Calculated properties

An O atom (bonded to 3 In; 3.61 Å from the defect) at interstitial H (charge -1; as a hydroxyl; nearest metals Ga at 2.4 Å, Zn at 2.5 Å, Zn at 2.5 Å, Zn at 2.9 Å and Ga at 3.1 Å) in low-density a-InGaZnO4 model with ρ = 5.53 g·cm⁻³ was studied in DFT-r2SCAN (remark: such values missed their lab check; a learned potential made the glass; it may ionize in a larger cell; metals trap two of the electrons, and in HSE06 such forms are almost never as stable as charge +1; includes a lasting rearrangement of the glass), where its nuclear quadrupole coupling constant C_Q of ¹⁷O equals 3.55 MHz and its asymmetry parameter η of the electric field gradient tensor equals 0.52. An O atom (bonded to 1 In and 3 Zn at 1.99 to 2.11 Å) in amorphous In-Ga-Zn-O (In:Ga:Zn = 1:3:2) (defect-free, melt-quenched sample 5) was studied in r²SCAN with semicore states (remark: such values missed their lab check; a learned potential made the glass), where its nuclear quadrupole coupling constant C_Q of ¹⁷O equals -2.62 MHz. An O atom (bonded to 4 In; 3.50 Å from the defect) at interstitial H (charge +1; as a hydroxyl; nearest metals In at 2.6 Å, In at 2.7 Å, In at 2.8 Å, In at 2.9 Å and In at 3.1 Å) in amorphous In2O3 was studied in LAK on r²SCAN geometries (remark: such values missed their lab check; a learned potential made the glass), where its nuclear quadrupole coupling constant C_Q of ¹⁷O equals -1.86 MHz. Within HSE06 on r²SCAN geometries, an O atom (bonded to 3 In and 1 Ga; to 2 In and 1 Ga without the defect; 3.37 Å from the defect) at an O vacancy holding one H (charge -1; as H on metal; the missing O was bonded to 1 In, 1 Ga and 1 Zn; nearest metals In at 2.2 Å, In at 2.6 Å, Ga at 3.3 Å, Zn at 3.6 Å and Ga at 3.8 Å) in amorphous In-Ga-Zn-O (In:Ga:Zn = 2:1:1) (remark: such values missed their lab check; a learned potential made the glass; it may ionize in a larger cell; metals trap two of the electrons, and in HSE06 such forms are almost never as stable as charge +1; includes a lasting rearrangement of the glass) is found to have a nuclear quadrupole coupling constant C_Q of ¹⁷O of -3.51 MHz. An O atom (bonded to 1 In, 1 Ga and 1 Zn; 2.75 Å from the defect) at interstitial H (charge +1; as a hydroxyl; nearest metals Zn at 2.5 Å, Zn at 2.6 Å, In at 2.6 Å, In at 2.6 Å and In at 2.8 Å) in amorphous In-Ga-Zn oxide (In:Ga:Zn = 5:1:6) was studied in HSE06 on r²SCAN geometries (remark: such values missed their lab check; a learned potential made the glass), where its nuclear quadrupole coupling constant C_Q of ¹⁷O equals 4.25 MHz.